First-principles data

- Sr3Ga2As4 [C2/c, No. 15], (100) biaxial strain, ε = -1.6%: DFT-r2SCAN hole effective mass (harmonic mean over directions) 0.266 mₑ, E_strain 4.870 meV atom⁻¹, average in-plane stress (σ_xx + σ_yy)/2 (tensile > 0) -1.779 GPa
- Mn4PdPtNi4 [P4/m, No. 83]: PBEsol+SOC computed E_g 0.00 eV
- M-type LuTaO4 [C2/c], +2% biaxial strain in the (100) plane, other dimensions held: DFT-r2SCAN (remark: doubtful) electron band mass 1.52 mₑ
- Mn2S3 (manganese(III) sulfide) [R-3c, No. 167]: DFT-PBEsol crystallographic density D_x 4.746 g/cm^3, mean nearest-neighbour (NN) spacing 2.268 angstrom, lattice constant a 5.675 angstrom, cell parameter along the c axis 15.51 angstrom, mean S-site bond distance (CN = 4) 2.283 angstrom
- Nb3S2Te4 [P3m1, No. 156]: PBEsol+DMFT largest local d moment surviving at long times in the paramagnet 0.296 Bohr magnetons, largest instantaneous d-shell magnetic moment 1.756 Bohr magnetons, effective mass enhancement 1.146
- Sb2S3 [P21/m]: MACE-MPA-0+D3(BJ) (machine-learned potential) enthalpy of formation -0.34 eV/atom [observed: Sb2S3 (Pnma): formation enthalpy = -36 kcal/mol (298 K)]
- TlGaSSe [P3m1], +0.75% uniaxial strain along [1-100]: HSE06+D3 mean atomic volume 26.2 Å^3/atom
- HfTiAs [P-62m, No. 189]: DFT-PBEsol enthalpy of formation -0.94 eV/atom
- Ru2RhNi2Ga5 [R-3m, No. 166], under uniaxial strain of -1% in the [0001] direction: DFT (LDA) D(E) averaged from about 0.2 eV below to about 0.2 eV above E_F 0.407 states/eV per atom, E_strain 1.005 meV atom⁻¹, uniaxial normal stress (compression negative) -2.519 GPa
- Y6MoO12 [R-3]: r²SCANh computed E_g 3.58 eV
- Ir8Ag [I4/mmm, No. 139]: SevenNet-0 (machine-learned potential) (remark: doubtful: it relaxed to a cell whose proportions differ from the given one's by over 8%) lowest optical-branch frequency at the BZ center (negative for an imaginary mode) -57.58 cm-1
- AlInSi2O6 [P312]: rev-vdW-DF2 (remark: doubtful: the cell is unstable against strain in DFT) C11 245.3 GPa, C12 88.42 GPa, C13 4.57 GPa, C33 15.80 GPa, C44 -10.27 GPa
- Ni3Cu [Pmmn]: DFT-PBEsol mean atomic volume 10.6 Å^3/atom
- ZrPt5Co2 [I4/mmm, No. 139], ferromagnetic (110) sheets with alternating magnetization: HSE12s computed E_g 0.00 eV
- Ta5VIrSb [Pmm2, No. 25]: SevenNet-l3i5 (machine-learned potential) K_0 192 GPa
- PdPt4 [C2/m, No. 12], under uniaxial strain of -1% in the [010] direction: DFT-r2SCAN mean atomic volume 15.2 Å^3/atom
- Mo2Co3 [R-3m, No. 166]: PET-OMat-S (machine-learned potential) enthalpy of formation 0.22 eV/atom
- Fe (iron) [Fm-3m, No. 225], under +3.6% shear between [001] and [110]: rVV10 D(E) averaged from about 0.2 eV below to about 0.2 eV above E_F 1.490 states/eV per atom, average Fermi velocity 3.776 10⁵ m/s, DOS spin polarization near E_F 3.86 %, max. atomic spin moment m_s 0.887 Bohr magnetons, E_strain 15.05 meV atom⁻¹, τ 7.348 GPa [observed: unstrained Fe (γ (fcc), Fm-3m): ordered moment = 0.7 μB (for Fe, approximate, metastable γ-Fe at low temperature)]
- ordered TiP0.5Sb0.5 [P63/mmc, No. 194], under uniaxial strain of +1% in the [11-20] direction: DFT-PBEsol R at 589 nm 41.95 %, refractive index n (λ = 589 nm) 3.135, Im(ñ) at 589 nm 2.122, refractive index n (λ = 193 nm) 1.642, Im(ñ) at 193 nm 2.451
- Mn5Ge [P-62m, No. 189]: DFT-PBEsol C33 488.0 GPa, C44 82.48 GPa, VRH Poisson's ratio 0.349, polycrystalline longitudinal sound velocity 6.785 km/s, transverse sound velocity v_t of the polycrystalline aggregate 3.268 km/s, θ_D^el 495.1 K
- CdGaSiN3 [Cc, No. 9]: DFT-PBEsol hole effective mass (harmonic mean over directions) 1.017 mₑ, median photon energy hν for optical transitions 7.368 eV
- IrPdSi2 [Pmc21, No. 26]: DFT-PBEsol lowest optical-branch frequency at the BZ center (negative for an imaginary mode) 94.60 cm-1
- VRu2Ga [P42/mmc]: DFT-PBEsol enthalpy of formation -0.41 eV/atom
- LiEuBi [P63/mmc, No. 194], keeping the LiBaBi lattice: DFT-PBEsol DOS spin polarization near E_F 99.74 %, max. atomic spin moment m_s 6.666 Bohr magnetons
- MgGeAs2 [I-42d]: N12 mean atomic volume 24.2 Å^3/atom
- Pb4HgSeTe4 [I4mm, No. 107]: TM D(E) averaged from about 0.2 eV below to about 0.2 eV above E_F 0.348 states/eV per atom
- Cd6ZnTe7 [R3m]: DFT-PBEsol computed E_g 0.61 eV
- SrBaZr2O6 [P4/mmm, No. 123]: DFT-r2SCAN computed direct band gap 4.075 eV
- Zr2Ti2MoC4 [Cm]: DFT-r2SCAN D(E) averaged from about 0.2 eV below to about 0.2 eV above E_F 0.428 states/eV per atom
- C22H12S2 [P21], at 6 GPa: r²SCAN+D4 computed E_g 1.13 eV
- Mn2NbTe4 [C2/m, No. 12]: DFT-PBEsol mean atomic volume 22.6 Å^3/atom
- Sc4PtNi2Al [R-3m, No. 166]: MACE-MPA-0 (machine-learned potential) modulus of rigidity (Hill average) 40.34 GPa, Hill-averaged Young's modulus 106.5 GPa, C11 162.0 GPa, C12 73.57 GPa, C13 65.98 GPa, C33 151.0 GPa